Calculations on a random solid solution of Ge0.875V0.125S [Pnma] with r2SCAN+rVV10 (remark: The cell didn't keep the structure that is given, since its layers have bonded to each other (one V-S contact between them has closed from 3.18 to 2.51 Å), so its values are those of a distorted form) yield a mean Ge–S bond distance in the given structure of 2.43 angstrom and a mean V–S bond distance in the given structure of 2.46 angstrom.